Computed values

compound & symmetry & system & functional & remark & result \\
\hline
Ga$_{0.75}$Sc$_{0.25}$N (wurtzite), In content 2.08% of cation sites & - & 0 GPa, Ga$_{35}$Sc$_{12}$InN$_{48}$ quasirandom supercell, single configuration, one polar domain & GGA-PBEsol & not checked against measurements & e33 piezoelectric coefficient 1.47 C m⁻²; e31 piezoelectric coefficient -0.51 C m⁻²; e15 piezoelectric coefficient -0.27 C m⁻²; piezoelectric stress constant e$_{31}$,f of a clamped thin film -1.17 C m⁻² \\
a 4-layer stack of MoSe2 in AbA BaB AcA CaC stacking & - & sites lettered from the bottom, anions in capitals & rev-vdW-DF2 & not checked against measurements & vacuum-aligned VBM (upper-side vacuum) -5.266 eV; conduction band minimum relative to the top vacuum level -4.339 eV \\
BaCd & Pm-3m & r2SCAN structure & r2SCAN + SOC & - & ⟨v$_{F}$⟩ 6.75 ×10⁵ m/s \\
α-gallium oxide & - & substitutional bromine on the oxygen site ($\mathrm{Br_{O}}$) & HSE06 + a hydrogenic model with r2SCAN's band mass & the host's gap may be too narrow; this method missed its lab check & (+/0) level relative to the valence band maximum 4.62 eV; (+/0) level's depth below the conduction band minimum 0.02 eV \\
amorphous Si3N4 with 4.3 NH2 and 4.3 NH per nm² & - & reaction N-H* + Ru(EtCp)2 → N-Ru(EtCp)* + EtCpH (Ru(EtCp)2 = bis(ethylcyclopentadienyl)ruthenium) at a full inhibitor layer of dichlorodimethylsilane (bound by SiMe2Cl2 + H* → SiC2H6Cl* + HCl; 2.6 per nm²), 1.16 nm² cell & optB88-vdW//r2SCAN+rVV10 & not checked against measurements; its edge-sharing tetrahedra may be unusually reactive; one patch of a glass that a learned potential made; the separated products may be too high; the slab has a lower form & reaction energy to the fully separated products, referenced to the separated reactants 1.94 eV \\
tungsten (W) & Im$\bar{3}$m & chlorine interstitial ($\mathrm{Cl_{i}}$), 1 bar Cl$_{2}$ atmosphere, in the absence of compound formation & RPBE on rescaled r2SCAN geometries & not checked against measurements & log₁₀ solubility of Cl (Cl/host atomic ratio) at 100 °C -117.4; log₁₀ solubility of Cl (Cl/host atomic ratio) at 400 °C -67.1; log₁₀ solubility of Cl (Cl/host atomic ratio) at 800 °C -43.7 \\
cubic yttrium oxide & - & molybdenum interstitial ($\mathrm{Mo_{i}}$) & r²SCAN & - & Bader charge of the Mo atom in charge state 0 0.47 e \\
tetragonal (P42/nmc) HfO2 with Y on 6.25% of the cation sites and compensating vacancies on 1.56% of the O sites & - & clamped to the polar phase's (111) plane at 0% biaxial strain, in its own lowest orientation, one quasi-random Hf30Y2O63 cell & r2SCAN+rVV10 & the tetragonal cell is distorted, and is tetragonal only on average & volume per cation 33.23 Å3; mean in-plane stress (tensile positive) -0.6 GPa \\